First-principles data

crystal  system  functional  remark  min. E_seg, E(most stable segregation site) − E(most stable site in bulk Cu) [eV]
Ru at the Σ27 (115)[1-10] symmetric tilt grain boundary in fcc Cu  1.0 solute atoms per nm²  DFT-r2SCAN  this method missed its lab check; may depend on the cell's size  -0.19